(100)-oriented tetragonal Sc2ZrCu surface (No. 123), terminated by a half layer of Sc, with ZrCu beneath; r²SCAN; outward relaxation of surface Sc atoms relative to the slab center -0.14 angstrom